Computed values

Formula & Symmetry & Case & Functional & Result \\
\hline
PrAsO3 & P21/c & - & r2SCAN+rVV10 & modulus of elasticity in shear 46 GPa; Young's modulus E 118 GPa \\
Fe5Co6Al & Immm, no. 71 & - & DFT-r2SCAN & E_form of the lowest-energy stoichiometric antisite pair -0.06 eV \\
SrInBi2 & P4/nmm & - & r2SCAN+rVV10 & average volume per atom 31.7 Å³ per atom \\
AgZnGaS3 & Cm & (010) surface, atoms: as cut & r2SCAN+rVV10 & ionisation energy I at the semilocal level 5.06 eV; depth of the conduction band minimum below the vacuum level in semilocal DFT 3.78 eV \\